Calculated properties

V_O + H near the interface of m-HfO$_2$(001) on amorphous SiO$_2$, 0.6 Å from interface 1 on the amorphous SiO$_2$ side; HISS (remark: one site in one model; the passivant doesn't stay bonded at the defect; a nearby site is lower; a lower state of another sort isn't counted; includes a wider rearrangement of the stack; not checked against measurements); passivation reaction energy (negative if exothermic) exchanging atoms with H2 molecules (Fermi level at mid-gap of monoclinic HfO2) 0.32 eV
SiCl4 adsorbed on Si-terminated Mo3Si(110) precovered with 5.9 I per nm², 1.35 nm² cell; RPBE//rev-vdW-DF2 (remark: the same calculation in rev-vdW-DF2 missed its lab check on clean surfaces); energy of adsorption (negative = exothermic) 0.17 eV; change in adsorption energy relative to the clean surface (positive = weaker binding) -0.13 eV